Calculated properties

According to r²SCAN, the Ar interstitial (Ar_i) in Mo3Al intermetallic (Pm-3n) (energetically preferred site, Ar with 3 Mo and 2 Al neighbors) has an Ar LVM energy (lowest of 3 modes, fixed host) of 19 meV, a ħω_2 of Ar in the frozen host (ω1 ≤ ω2 ≤ ω3) of 48 meV and a highest of the three localised-mode energies of argon (frozen host) of 48 meV. According to rev-vdW-DF2, the band of the Hf-Cl stretch of Cl bonded to Hf (the lower in wavenumber of 2 such; one mode per cell) at the reacting site before the step O-H* + O-HfCl3* → (O)2HfCl2* + HCl (earlier: HfCl4 binds at O-H and loses Cl as HCl) on amorphous InGaZnO4 with 6.9 OH per nm² (1.2 nm² cell) (remark: not checked against measurements; one small patch, and a learned potential made the glass; less sure, as it couples to atoms that were held) has an out-of-plane IR intensity per cell of 3.9 km/mol. According to r²SCAN with HSE06 band edges, a Br-for-N substitution (BrN) in ordered Ga0.125Al0.875N (Cm) (ordered alloy, 4b site with 3 Al and 1 Ga nearest neighbors at an average distance of 1.90 Å, under the growth conditions most favorable for the defect, Δμ_Br = -1.31 eV and Δμ_N = -1.3 eV relative to the elemental phases) (remark: a lower state may be missing; not converged with the cell's size; not checked against measurements) has a formation energy (charge +2, Fermi level at VBM) of -0.26 eV, a formation energy (charge 0, Fermi level at VBM) of 8.62 eV and a formation energy for EF in the middle of the band gap of 4.97 eV. At the r²SCAN level, a Ga atom (bonded to 4 O at 1.80 to 1.89 Å) in amorphous In-Ga-Zn-O (In:Ga:Zn = 1:3:6) (quenched sample no. 7, free of defects) (remark: such values missed their lab check; a learned potential made the glass) shows a ⁷¹Ga NMR quadrupolar coupling parameter C_Q of 18.3 MHz and an electric field gradient asymmetry parameter of 0.48. According to PBEsol ΔSCF on r²SCAN+rVV10 geometries, a surface Hf atom (bonded to 6 O, and to O of the adsorbate; 0.9 Å below the adsorbate-free surface's top heavy atom; one of 2 alike) beside intact adsorbed CoCp(CO)2 on bare monoclinic-phase HfO2 (-111) substrate (adsorbed at a surface density of 0.76 × 10¹⁴ per cm²) (remark: its lab check passed, but had no case like this; its calibration, in a metal, may not carry over; less sure, as electrons probably drifted into a level that the hole pulls down; less sure for a transition metal in a compound) has a Hf 4f7/2 binding energy (referenced to the vacuum level of the adsorbate-free surface, calibrated to one measured line) of 21.27 eV. According to HSE06 on r²SCAN geometries, an O atom (bonded to 4 Zn at 1.96 to 2.00 Å) (the lower in coupling of 2 such) in amorphous gallium-zinc oxide (1:5 Ga:Zn) (quenched sample no. 4, free of defects) (remark: such values missed their lab check; a learned potential made the glass) has a ¹⁷O quadrupole coupling C_Q (eQV_zz/h) of -1.81 MHz. According to r²SCAN+rVV10, the band of the bend of CH bonded to two C and Ru (mixed with the Si-O stretch of OH bonded to Ru and Si; the 5th highest in wavenumber of 5 such; 6 modes per cell) at the reacting site before the step O-Ru(C5H5)* + H2O + H2O → O-Ru(OH)* + CpH + H2O (earlier: RuCp2 binds at O-H and loses Cp as CpH) on α-cristobalite SiO2(101) with 4.9 single silanols per nm² (1.6 nm² cell) (remark: such values missed their lab check in r2SCAN+rVV10) has an intensity-weighted average harmonic wavenumber of 844 1/cm and a harmonic frequency of the deuterated isotopologue (D replacing H) of 655 1/cm. According to PBE0-D3(BJ)//ωB97X-D3(BJ), the YCl3···H2O2 precursor complex on the gas-phase protolysis pathway to Y(OOH)Cl2 + HCl (S = 0) (remark: not checked against measurements) has a relative enthalpy ΔH at 298 K (isolated reactants taken as zero) of -105.9 kJ/mol. According to r²SCAN+rVV10, one adsorbed cobalt atom at a step with a triangular microfacet (B type) on the (0001) surface of ruthenium (remark: this method missed its lab check on barriers; the program warned about an electronic state; the slab's magnetism may be an artefact) has an upper-terrace diffusion barrier (hopping) of 0.206 eV, a diffusion barrier for hopping along the lower step edge of 0.521 eV, an activation energy for hopping down over the step edge, starting at the upper edge of 0.625 eV, an excess energy of the hop-down transition state over the terrace-hop transition state of 0.552 eV, a step-down diffusion barrier via atomic exchange, relative to the upper-edge site of 0.792 eV and an ES barrier for descent by exchange, E_saddle(step) − E_saddle(terrace) of 0.719 eV. According to rev-vdW-DF2, the band of the Si-O stretch of O bonded to Hf and Si (mixed with the antisymmetric Hf-O stretch of O bonded to Hf and Si; the lower in wavenumber of 2 such; one mode per cell) at the reacting site after the step O-H* + O-HfCl3* → (O)2HfCl2* + HCl (earlier: HfCl4 binds at O-H and loses Cl as HCl) on Si(100)-(2×1), with one OH and one H on each dimer, and every OH on the same side of the row (1.2 nm² cell) (remark: the product may have lower forms) has an ω_harm of 794 1/cm. At the r²SCAN-D4//ωB97X-D3(BJ) level, the gas-phase dissociation VHEt3 → VEt3 + H (remark: not checked against measurements) shows a bond dissociation energy at 0 K of 2.28 eV. According to r²SCAN ΔSCF on r²SCAN+rVV10 geometries, a C atom (bonded to 2 H, C and P) of intact adsorbed BuPO3H2 on hydroxylated monoclinic ZrO2(-111), with 4.5 bridging OH per nm² (coverage 0.75 per nm²) (remark: not checked against measurements; at best metastable, as a reacted form is lower) has a core-level C 1s binding-energy shift (relative to C bonded to 2 H, C and P in gaseous BuPO3H2) of -0.85 eV, an initial-state part of the C 1s shift (relative to C bonded to 2 H, C and P in gaseous BuPO3H2) of 0.05 eV and a final-state (screening) part of the C 1s shift (relative to C bonded to 2 H, C and P in gaseous BuPO3H2) of -0.90 eV. According to a mean-field microkinetic model on rev-vdW-DF2 (worse than guessing on published processes), Ni2Al3-on-Ni2Al3(10-11) thermal ALD (Al-terminated starting surface, Ni(CO)4 pulse, then Al(CH3)2Cl pulse, then H2 pulse) (doses: 10 Pa for 2 s then 100 Pa for 10 s then 100 Pa for 10 s, with 5 s purges) (remark: this model missed its lab check; growth from the precursor alone may be false; the model has no sink for the precursor's carbon, so any that stays limits growth; no growth of Ni2Al3, with solid C favoured; that may be false, as this functional puts deposition too far uphill; not yet steady; a gap in growth may be false, as a full layer can jam in the model) has a net number of Al atoms deposited per unit area per cycle at 100 °C of 0.00 atoms/nm² and a net number of Ni atoms deposited per unit area per cycle at 100 °C of 0.012 atoms/nm². At the GGA-PBEsol level, Ca/Zr co-substituted wurtzite GaN with cation-site fractions of 8.33% Ca and 8.33% Zr (uniform switching path through layered-hexagonal, (0001) film, ε_biax = +2%, one quasirandom Ga40Ca4Zr4N48 cell) (remark: the same calculation in r2SCAN+rVV10 missed its lab check; real films switch at far lower fields) shows a forward-switching intrinsic Ec, from the steepest gradient of the energy–polarization path of 26.4 MV/cm and a backward intrinsic coercive field (maximum-slope estimate from the switching path) of 25.7 MV/cm. According to GGA-PBEsol, rock salt GaN with Be on 4.17% of the cation sites and Sn on 4.17% of the cation sites (stress-free, one quasi-random Ga44Be2Sn2N48 cell) (remark: not checked against measurements) has an a-axis length of 4.242 angstrom. According to HSE06 on r²SCAN geometries, an O atom (bonded to 2 In and 2 Zn; 3.86 Å from the defect) at interstitial H (charge +1; as a hydroxyl; nearest metals Zn at 2.4 Å, Zn at 2.4 Å, Zn at 2.5 Å, Zn at 2.6 Å and In at 2.6 Å) in amorphous indium-zinc oxide (1:2 In:Zn) (remark: such values missed their lab check; a learned potential made the glass) has a ¹⁷O quadrupole coupling C_Q (eQV_zz/h) of 2.55 MHz.